{"formula": "Ag₁₇Pt₉Ge(101̄1) surface", "sg": "R3m", "xc": "r²SCAN", "surface energy [J/m²]": 1.1}
{"formula": "Nb6RuPd", "sg": "Pm-3", "xc": "r²SCAN", "density [g/cm³]": 9.25, "energy above competing phases [meV/atom]": 15, "cohesive energy [eV/atom]": 6.33, "states at Fermi level [per eV per atom]": 0.70}
{"formula": "Ga₃PtPd₂Hf₃", "sg": "P6̄", "xc": "r²SCAN", "density [g/cm³]": 12.44, "energy above competing phases [meV/atom]": -10, "cohesive energy [eV/atom]": 5.47, "states at Fermi level [per eV per atom]": 0.36}
{"formula": "HfBa₄O₆", "sg": "R3̄c", "xc": "HSE", "net magnetic moment [μB per atom]": 0.0}
{"formula": "InEr₇Na₂₄Br₄₈", "sg": "P1̄", "xc": "HSE", "remark": "4f levels left out", "calculated band gap [eV]": 4.2}
{"formula": "Zr₃Sr₄O₁₀(010) surface", "sg": "Fmm2", "xc": "r²SCAN", "surface energy [J/m²]": 0.9}
{"formula": "BaTl₂O₂", "sg": "R3̄m", "xc": "r²SCAN", "bulk modulus [GPa]": 29}
{"formula": "Ce₃P₂Te", "sg": "P3̄m1", "xc": "r²SCAN", "remark": "the magnetic order is undecided", "net magnetic moment [μB per atom]": 0.0}
{"formula": "La₂Sr₂O₅", "sg": "Cc", "xc": "an estimate of Ce³⁺'s light (r2SCAN+U ΔSCF and a learned potential's force constants, scaled to measurement)", "estimated energy of Ce³⁺'s 5d-4f emission [eV]": 2.38}
{"formula": "Ge₂AsTe₆", "sg": "C2/c", "case": "Clᵢ", "xc": "r2SCAN+rVV10", "remark": "with one Te atom pushed out of its site", "volume that one added Cl atom takes up [Å³]": 62.7}
{"formula": "strontium zinc oxide", "sg": "Pnma", "xc": "r²SCAN", "shear modulus [GPa]": 55, "Young's modulus [GPa]": 139}
{"formula": "MgCd3Te4", "sg": "Amm2", "case": "Bi on Te's site", "xc": "r2SCAN+rVV10, against HSE06's band edges", "defect's acceptor level, above the valence-band top [eV]": 0.82, "defect's deepest level, from the nearer band edge [eV]": 0.82, "peak of the defect's emission [eV]": 0.85, "defect's classical barrier to capture [eV]": 0.75}
{"formula": "BeCd₄Te₅", "sg": "I4̄", "xc": "DD-RSH-CAM with spin-orbit coupling", "calculated excess of the least direct gap over the band gap by DD-RSH-CAM [eV]": 0.00}
{"formula": "Rh₃W(0001) surface", "sg": "P6₃/mmc", "xc": "r²SCAN", "work function [eV]": 5.3}
{"formula": "CrBa₃O₆(110) surface", "sg": "Cmc2₁", "xc": "the study of adsorption in HSE06+D4 (starting from r2SCAN's structures)", "adsorption energy of H by HSE06+D4 [eV]": -1.57}
{"formula": "IrHfCa(001) surface", "sg": "P4/nmm", "xc": "r²SCAN", "surface energy [J/m²]": 0.5}
{"formula": "Gd11LuAl20O48", "sg": "F222", "xc": "r²SCAN", "shear modulus [GPa]": 109, "Young's modulus [GPa]": 274}
{"formula": "HgZn2Te3", "sg": "Cc", "xc": "a search for surface states (r2SCAN+rVV10)", "remark": "may differ on a face or cut of like energy", "calculated semilocal surface band gap [eV]": 0.95}
{"formula": "Ir₅CrMg₂B₂", "sg": "P4/mbm", "xc": "r²SCAN", "volume [Å³ per atom]": 13}
{"formula": "YAM", "sg": "P2₁/c", "case": "start: r²SCAN", "xc": "GW (G₀W₀@r2SCAN)", "calculated band gap [eV]": 6.8}
{"formula": "BiSb₃S₆", "sg": "P2₁/m", "xc": "HSE", "calculated band gap [eV]": 1.8}
{"formula": "MgSnN2", "sg": "Pna21", "case": "interstitial Li", "xc": "r²SCAN", "volume that one added Li atom takes up [Å³]": 9.3, "change of the cell's net moment with one Li atom added [μB]": 0.00}
{"formula": "Bi₅In₄Ba₅", "sg": "P4nc", "xc": "r²SCAN", "bulk modulus [GPa]": 32}
{"formula": "ScLaTeO₆", "sg": "P3̄1c", "xc": "r²SCAN", "bulk modulus [GPa]": 134}